Simulation summary

With PBE0, we obtain for a pair made of Sr incorporated on the Hf sublattice and a vacancy on the O sublattice in ferroelectric orthorhombic hafnium(IV) oxide a (0/1−) CTL above the VBM of 4.68 eV, a (1−/2−) CTL above the VBM of 5.29 eV and a (2−/4−) CTL above the VBM of 5.98 eV.
With r2SCAN+rVV10 with HSE06 band edges, we obtain for In incorporated on the Cd sublattice in monoclinic Cu₂CdGeTe₂Se₂ (C2) a (1+/0) CTL above the VBM of 0.78 eV and a (1+/0) CTL below the CBM of 0.01 eV.
With HSE06, we obtain for orthorhombic Cu₃PSe₂S₂(100) (Pmn2₁) (outermost layer CuPSe₂, subsurface S, from the bulk band edges) an E_vac − E_CBM of 4.40 eV.
Calculations on cubic NaBa₄Sb₃O₁₂(310) (Im3̄m) (outermost layer 2 O (out of 3 O), subsurface Ba₂Sb₂O₂, from the bulk band edges) with HSE06 yield an E_vac − E_CBM of 2.43 eV.